Simulation summary

Crystal & Functional & Remark & Result \\
\hline
single Y atom on freestanding 1T-SnS$_2$ monolayer with one S vacancy in the top S layer & RPBE on r2SCAN+rVV10 geometries & the same calculation in r2SCAN+rVV10 missed its lab check; a lower state that displaces an atom of the sheet isn't counted & E$_{ads}$ at the most favorable site, referenced to the isolated atom, positive for binding 5.97 eV; energy relative to an adatom on the pristine sheet at its deepest site -0.74 eV \\
one Cl atom on free-standing pristine graphene & rev-vdW-DF2 on r2SCAN+rVV10 geometries & barely checked against measurements & binding energy E$_b$ at the lowest-energy site (with respect to the isolated atom, positive for binding) 1.07 eV; deepest-site energy with respect to half a Cl$_2$ molecule 0.35 eV \\
one Cs atom on suspended graphene with a V2 defect whose 4 dangling-bond atoms are exchanged alternately for N and O & r2SCAN+rVV10 & this method missed its lab check & E$_{ads}$ at the most favorable site, referenced to the isolated atom, positive for binding 2.76 eV; E$_{TS}$ (through-sheet penetration, free atom = 0) 3.62 eV; energy at the most stable site relative to bulk Cs -1.98 eV; E$_f$ of the penetration transition state (μ_Cs = bulk Cs) 4.39 eV; energy relative to an adatom on the pristine sheet at its deepest site -1.01 eV; E$_{TS}$ for penetration vs. adatom on the pristine sheet 5.36 eV \\
Al on free-standing pristine 1L 1H-WSe$_2$ under +4% biaxial strain (tensile) & RPBE on r2SCAN+rVV10 geometries & the same calculation in r2SCAN+rVV10 missed its lab check; at its deepest site the atom has taken the place of one W, which it pushed off & E$_{ads}$ at the most favorable site, referenced to the isolated atom, positive for binding 0.61 eV \\